PBE gives Li2VNbSe6 in P4/m a D(E) averaged from about 0.2 eV below to about 0.2 eV above EF of 0.401 states/eV per atom.
LAK predicts that trigonal Tl₂CO in P3m1, #156 has a D(E) averaged from about 0.2 eV below to about 0.2 eV above EF of 0.197 states/eV per atom and an average vF of 4.547 10⁵ m/s.
PBE+D2 gives rhombohedral LiMnC₂O₆ in R32, #155 a D(E) averaged from about 0.2 eV below to about 0.2 eV above EF of 0.476 states/eV per atom, a near-EF spin polarization of 100 % and a maximum local spin moment of 3.542 Bohr magnetons.
LDA gives tetragonal Ag₆InPb intermetallic in P4/mmm, #123 a D(E) averaged from about 0.2 eV below to about 0.2 eV above EF of 0.281 states/eV per atom.